Formula & System & Method & Remark & Result \\
\hline
reaction Ru(EtCp)(dmpd)* → Ru(EtCp)* + dmpd* on Ru(0001) & dmpd: 2,4-dimethylpentadienyl & rev-vdW-DF2 & this method missed its lab check; only an estimate, as no saddle converged & E$_{TS}$ − E(gas-phase reactant) -0.72 eV \\
[HfF(H$_2$O)$_7$]³⁺(aq) + F⁻(aq) ⇌ [HfF$_2$(H$_2$O)$_6$]²⁺(aq) + H$_2$O & - & ωB97M-V/SMD//B3LYP-D4 with 12 explicit outer waters & this method missed its lab check; the method's mean absolute error on like measurements is 1.8 log units & log₁₀ K$_{bind}$ (25 °C) 5.4; standard free energy of reaction (ΔG°_r, 25 °C) -31.0 kJ mol⁻¹ \\
Si$_2$N$_2$O (amorphous) & reaction Si-N + HF → Si-F + H-N of one molecule with one Si-N bond, one 1.73 Å bond picked for low TS energy and forming Si–N–Si angles of 116° and 123°, with 3 O and 1 N on the attacked Si and 3 Si on the leaving N & r2SCAN+rVV10 & this method missed its lab check on reaction energies; a learned potential made the glass; the attacked bond doesn't fully break & product-state energy with the free molecule plus empty glass as the zero of energy (negative = more stable) -0.52 eV \\
single Mn adatom on a free-standing pristine GaS monolayer & at its landing site & r2SCAN+rVV10 & - & Bader partial charge of manganese 0.61 e; local magnetic moment on the Mn atom from Hirshfeld partitioning 5.27 μ_B; total spin moment of the cell 5 μ_B; nearest-neighbour Mn–S distance 2.68 Å \\
amorphous InGaZnO4 (cooled at 3 K/ps) & Zn atom (bonded to 4 O; 2.40 Å from the defect) at an O vacancy holding two H (charge +2; as one H on metal and a hydroxyl; the missing O was bonded to 3 Ga; nearest metals Ga at 1.6 Å, Ga at 2.1 Å, Ga at 2.7 Å, Ga at 2.9 Å and In at 3.4 Å) & r²SCAN & not checked against measurements; a learned potential made the glass; includes a lasting rearrangement of the glass; without the cell's charged background, about 0.2 eV higher per unit of positive charge; with the core hole its sign may differ & initial-state Zn 1s core-level binding energy shift relative to the Zn average in the defect-free film -0.22 eV; initial-state Zn 1s core-level binding energy shift relative to the same atom in the defect-free structure 0.36 eV \\
the gas-phase reaction SnI3 → SnI2 + I & - & ωB97M-V//PBE0-D3(BJ) & - & bond dissociation enthalpy, ΔH_298 92.3 kJ mol⁻¹; ΔG (298 K, 1 bar) 55 kJ mol⁻¹; ΔG (500 K, 1 bar) 28 kJ mol⁻¹; ΔG (700 K, 1 bar) 1 kJ mol⁻¹ \\
hydroxylated m-ZrO$_2$(-111) at a bridging OH coverage of 4.5 nm⁻² & O atom (in C2H7NOZr; bonded to H and Zr) of the adsorbed product of the step (O)2Zr(NMe2)2* + H2O → (O)2Zr(NMe2)(OH)* + HNMe2 (earlier: Zr(NMe2)4 binds at O-H and loses NMe2 as HNMe2, then the grafted group loses NMe2 as HNMe2 to another O-H), coverage = 0.75/nm2 & PBEsol ΔSCF on r2SCAN+rVV10 geometries & not checked against measurements; the product may have lower forms & O 1s core-level shift with respect to O bound to 2 H atoms in gaseous H$_2$O -3.75 eV \\
t-Hf$_{0.5}$Zr$_{0.5}$O$_2$:Mg (P42/nmc) with 6.25% Mg on the cation sublattice and 3.12% charge-compensating V_O on the O sublattice & film constrained in plane to the (111) net of the polar phase, biaxially strained by +2%, own lowest-energy orientation, alloy modeled by one Hf$_{15}$Zr$_{15}$Mg$_2$O$_{62}$ SQS & GGA-PBEsol & the same calculation in r2SCAN+rVV10 missed its lab check; the tetragonal cell is distorted, and is tetragonal only on average & mean static dielectric constant at fixed strain 29.6; static relative permittivity perpendicular to the film plane, strain held fixed, 4-fold axis inclined about 55° to the normal 25.0; lowest principal static κ at fixed strain 21.7; intermediate principal value of the clamped static dielectric tensor 31.1; highest principal static relative permittivity at constant strain 36.1 \\
isolated TiO$_2$(001) slab of 4 cation layers cleaved from bulk anatase (I41/amd) & without adsorbed species & r2SCAN+rVV10 & not checked against measurements & surface energy (mean of both faces) 1.36 J/m^2; vacuum-level difference ΔE$_{vac}$ between the two sides (absolute value) 0.00 eV \\
one palladium atom on free-standing monolayer 1H-MoTe$_2$ with oxygen in place of one tellurium of the upper face & - & r2SCAN+rVV10 & not checked against measurements & through-layer migration barrier for an atom landing on the upper face, relative to its landing site 1.29 eV; E$_a$ for penetration of the sheet from below, from the landing site 1.49 eV \\
Pca2₁ HfO$_2$ with Gd on 12.5% and Ta on 12.5% of the cation sites & fully relaxed, one Hf$_{24}$Gd$_4$Ta$_4$O$_{64}$ SQS, uniform switching through the tetragonal P4_2/nmc structure & r2SCAN+rVV10 & this method missed its lab check; real films switch at far lower fields & homogeneous-switching coercive field from the path's steepest slope, forward 11.7 MV/cm; intrinsic switching field from the maximum slope of the energy path, backward 13.7 MV/cm \\
one Zn dopant at a first-layer Al lattice site of the Al(111) slab & - & rev-vdW-DF2 & this method missed its lab check on pure metals & Zn-for-Al substitution energy vs. solid zinc and aluminum 0.00 eV; segregation energy relative to the equivalent site 4.7 Å below the surface (negative if this site is favored) -0.10 eV \\
an O vacancy in amorphous In-Ga-Zn oxide (In:Ga:Zn = 3:2:1) & - & HISS + transition-state theory with r2SCAN prefactors & a learned potential made the glass; not checked against measurements & standard deviation across samples of the Arrhenius activation energy of defect diffusion, charge state +2, 100 to 400 °C 0.22 eV \\
metal-ferroelectric-metal stack of (001)-oriented Pca2_1 Hf$_{0.5}$Zr$_{0.5}$O$_2$ and Si-terminated CoSi$_2$(001) at zero bias & ordered-alloy film of 8 cation layers, fluorite-structure CoSi$_2$ strained to the film lattice, monodomain with sharp interfaces, polarization relative to the cubic fluorite phase & PBEsol with a finer k-mesh on r2SCAN+rVV10 geometries & the same calculation in HSE06 missed its lab check; the electrode is strained by up to 5.1% & n-type Schottky barrier with polarisation pointing away from the interface 1.31 eV; Φ$_n$ (P pointing toward the interface) 1.24 eV; hole Schottky barrier height with polarization pointing away from the interface 2.71 eV; hole Schottky barrier height with polarization pointing toward the interface 2.78 eV \\
a-HfO$_2$ (6.7 OH/nm²) & reaction O-H* + Hf(NMe2)4 → O-Hf(NMe2)3* + HNMe2 (Hf(NMe2)4 = tetrakis(dimethylamido)hafnium) at a full inhibitor layer of 1,2,4-triazole (bound by triazole + OH* → C2H2N3* + H2O; 4.2 per nm²), 1.19 nm² supercell, gas pressure 10 Pa & transition-state theory on HSE06-D3(BJ)//r2SCAN+rVV10 & not checked against measurements; one patch of a glass that a learned potential made; with estimated vibrations & decadic logarithm of the rate coefficient in s⁻¹ for reaction out of the adsorbed state at 250 °C -1.2 \\
the aqueous cleavage of the Si-Ge bond of SiH3-GeH3 (a cluster model of SiGe) by F⁻ & 3 further explicit waters, etchant at 1 mol/L, associative path & LC-ωPBE-D3(BJ)/SMD//B3LYP-D4 & this method missed its lab check; ωB97M-V's barriers for Ge and SiGe are far above those from measured etch rates & overall free-energy barrier ΔG‡ (25 °C, largest climb from the reactants or any earlier minimum) 89.3 kJ mol⁻¹; decadic logarithm of the Eyring–Polanyi rate per bond in s⁻¹ at 25 °C with etchant at 1 mol dm⁻³ -2.9 \\
amorphous Si3N4 with 4.3 F and 4.3 NH per nm² & band of the bend of NH bonded to two Si (the lower in wavenumber of 2 such; one mode per cell), cell area 1.2 nm² & GGA-PBEsol & such values missed their lab check in r2SCAN+rVV10; one small patch, and a learned potential made the glass & harm. freq. 988 cm-1 \\
α-cristobalite SiO$_2$(101) slab terminated by 4.9 single Si–OH groups per nm² of surface & etch step (*O)SnF3 + HF(g) + H2O(g) → *OH + H2O(g) + SnF4(g) (HF breaking the last Sn-O back bond, with H2O as the proton's relay; once the site has reacted with 2 HF; Sn in place of the reacting Si atom; the site also has a dative bond to *OH), 1.63 nm² surface cell & HSE06-D3(BJ)//r2SCAN+rVV10 & r2SCAN+rVV10 missed its lab check on barriers; a barrierless path may exist; a better way to the gas may need less; a higher saddle may lie on the way; a lower adsorbed state, with the proton already passed, may exist; a proton is already shared or passed in the adsorbed state; other bonds change too; the saddle covers only a later part of the step & maximum energy increase from any state to any later state along the reaction path, counting desorption 2.70 eV \\
GaH(g) + e⁻ → Ga(g) + H⁻(g) & - & ωB97M-V//ωB97X-D3(BJ) & not checked against measurements & E$_{th}$ (thermochemical, 0 K) 2.03 eV \\
first transition state in the aqueous oxidation of the Si-H bond of SiH(GeH3)F-H (a cluster model of SiGe) by peracetic acid & 3 further explicit waters, etchant at 1 mol/L, multistep oxidation; at this point: Si-O forms and H transfer & ωB97M-V/SMD//B3LYP-D4 & - & Wiberg bond order (WBO) of the silicon–hydrogen bond to the leaving group 0.91; IAO net charge q(Si) of the central atom 0.95 e; IAO charge on the leaving H -0.18 e; Wiberg index of the developing Si···O bond 0.31 \\
wurtzite Al0.67Sc0.33N with Ga on 16.7% of the cation sites & (0001) film at -1% biaxial strain, one quasi-random Al24Sc16Ga8N48 cell, uniform polarization reversal through the layered hexagonal structure & r2SCAN+rVV10 & not checked against measurements & ferroelectric switching barrier 334.6 meV per formula unit; E$_{reversed}$ − E$_{initial}$ (dopants fixed in place) 1.7 meV per formula unit \\
homoepitaxial Cu adatom on Cu(111) & - & r2SCAN+rVV10 & - & adatom–Cu bond length (shortest) at the lowest-barrier diffusion transition state 2.29 Å; z$_{TS}$ − z$_{top}$(clean) for the lowest-barrier hop 1.80 Å; Bader charge at the saddle point of the lowest-barrier hop 0.04 e; adatom spin moment magnitude (Hirshfeld) at the lowest-barrier hopping saddle point 0.00 μ_B \\
adsorbate cyclo[C(CCH$_3$)CHCHCHCH] on a NiAl(110) slab with Al and Ni both in the terminating layer & - & optB88-vdW//rev-vdW-DF2 & the same calculation in rev-vdW-DF2 missed its lab check & E$_{form}$ using CH$_4$ gas and H$_2$ gas as references 7.79 eV \\
porous OSG (SiCOH) with CH3/Si = 2/3 (Si$_{27}$C$_{18}$O$_{45}$H$_{54}$ cell) & one NH3 molecule, most favorable site in one cell, center to nearest glass atom 2.67 Å before insertion, shortest contact after insertion 2.64 Å for H–H, no thermal motion & r2SCAN+rVV10 & the glass is a bond-switching model & molecular Bader charge 0.00 e; length of the molecule's longest bond 1.021 Å; maximum host-atom displacement 0.30 Å; strain energy of the glass network 0.03 eV \\